PBEsol on HSE06 geometries predicts that La_Al-La_Al in alpha-Al2O3 (R-3c, no. 167) (charge -1, spin 1/2, about C1 symmetry, nucleus: Al with 6 O at 1.79 to 2.08 Å, 2.98 Å from the atom with the most spin) (remark: the isotropic part lacks core polarization) has an isotropic ²⁷Al hyperfine coupling a of 54.9 MHz and an axial ²⁷Al hyperfine coupling b (A∥ = a + 2b) of 2.88 MHz.
PBEsol at r2SCAN's lattice gives V_La-H_i in rhombohedral LaAlO3 (charge -2, C2 symmetry, local vibrational mode: the 2nd highest of 2, a bend or wag of H across its bond to O) a harmonic wavenumber of 919 cm-1.
HSE06 on r2SCAN geometries predicts that a Zn atom (bonded to 4 O; 2.32 Å from the defect) at an O vacancy (charge 0; the missing O was bonded to 1 In and 3 Zn; nearest metals Zn at 1.5 Å, In at 1.9 Å, Zn at 2.3 Å, Zn at 2.5 Å and Zn at 3.7 Å) in In-Ga-Zn oxide (amorphous, 2:1:2 metal atomic ratio) (remark: such values missed their lab check; a learned potential made the glass) has a quadrupole coupling C_Q of ⁶⁷Zn of -22.9 MHz.
DFT-r2SCAN predicts that an O atom (bonded to 3 In and 1 Ga; 2.79 Å from the defect) at an O vacancy holding two H (charge 0; as two H on metals; the missing O was bonded to 1 In and 2 Ga; nearest metals Ga at 2.0 Å, In at 2.0 Å, Ga at 2.4 Å, Ga at 3.0 Å and Ga at 3.2 Å) in In-Ga-O in the amorphous phase (In:Ga at. ratio 1:5) (remark: such values missed their lab check; a learned potential made the glass) has a quadrupole coupling C_Q of ¹⁷O of 3.30 MHz and a field-gradient asymmetry η of 0.57.